formula & space group & case & experiment & theory & remark & result \\
\hline
4H-SiC & #186 & F_C–Ge_Si center, 4H polytype, charge -1, on the C site with 4 Si at 1.88 to 1.90 Å and the Si site with 4 C at 1.88 to 1.89 Å, atom: F with 1 Si at 1.64 Å, part of the defect & - & PBEsol ΔSCF on r2SCAN geometries & such values missed their lab check, which had only other elements & core-level F 1s binding-energy shift (relative to F on C's site at charge +1) -1.75 eV \\
MgO & - & Al_Mg–N_O center, charge 0, atom: N with 1 Al at 1.90 Å and 5 Mg at 2.07 to 2.14 Å, part of the defect & - & HSE06 ΔSCF on r2SCAN geometries & such values missed their lab check & core-level N 1s binding-energy shift (relative to N on O's site at charge -1) 1.01 eV \\
Ge monomer on bare InP(110) & - & - & - & r2SCAN+rVV10 & this method missed its lab check on barriers & hopping diffusion barrier in the easiest direction 0.360 eV; hopping diffusion barrier in the second easiest direction 0.688 eV \\
beta-Ga2O3 & C2/m & Fe on Ga's site next to Mg on Ga's site, charge 0, spin 2, on the Ga site with 6 O at a mean 2.00 Å and the Ga site with 6 O at a mean 2.00 Å, about C1 symmetry, nucleus: Mg with 6 O at 1.99 to 2.16 Å, part of the defect, 3.05 Å from the atom with the most spin & - & PBEsol on HSE06 geometries & the isotropic part lacks core polarization & isotropic ²⁵Mg hyperfine coupling a -0.71 MHz; axial ²⁵Mg hyperfine coupling b (A∥ = a + 2b) -0.22 MHz \\
Co(6-1-50) surface & #194 & vicinal, unreconstructed, terrace plane: (10-10), terrace termination: short d12, edge termination: lowest PBEsol energy, min. CN: 7 (Co) & Co (phase not stated): work function 5 eV (clean surface in vacuum) & r2SCAN+rVV10 on rescaled PBEsol geometries & not checked against measurements & work function 4.7 eV \\
amorphous indium gallium oxide with an atomic In:Ga ratio of 1:1 & - & O atom (of those within 4 Å) whose 1s level changes most at an O vacancy (charge 0) & - & LAK with a full core hole on r2SCAN geometries & such values missed their lab check; a learned potential made the glass; some sites may ionize in a larger cell; some sites aren't minima in HSE06; some sites include a lasting rearrangement of the glass & shift of the centroid of the O K-edge absorption (relative to the same atom without the defect, mean over the 3 sites where it's bonded to 2 In and 2 Ga) -0.36 eV; shift of the centroid of the O K-edge absorption (relative to the same atom without the defect, mean over the 3 sites where it's bonded to 3 In) 0.17 eV; shift of the centroid of the O K-edge absorption (relative to the same atom without the defect, mean over the 3 sites where it's bonded to 3 In and 1 Ga) -0.16 eV; shift of the centroid of the O K-edge absorption (relative to the same atom without the defect, mean over the 5 sites where it's bonded to 1 In and 2 Ga) 0.06 eV \\
amorphous indium zinc oxide with an atomic In:Zn ratio of 5:1 & - & In atom (with a share of the trapped electrons; neighbours O at 2.10, 2.15, 2.19, 2.33 and 2.60 Å; nearest metal In at 3.10 Å; 1.85 Å from the defect) at an O vacancy (charge 0; the missing O was bonded to 3 In; nearest metals In at 1.7 Å, In at 1.8 Å, In at 2.1 Å, In at 3.5 Å and In at 3.8 Å) & - & HSE06 on r2SCAN geometries & such values missed their lab check, which had only other elements; a learned potential made the glass; it may ionize in a larger cell & quadrupole coupling C_Q of ¹¹⁵In 240 MHz; field-gradient asymmetry η 0.38 \\
(0001) facet of LaF3 & - & reaction La(SCH3)2* + F* → La vacancy + LaF(SCH3)2(g) at a top La atom (originally bonded to 9 F), A = 1.33 nm² per surface cell & - & rev-vdW-DF2//r2SCAN+rVV10 & not checked against measurements & desorption energy of the etch product 5.87 eV \\